First-principles data

P8Se11O [P1]; MACE-MPA-0+D3(BJ) (machine-learned potential); bulk modulus 18 GPa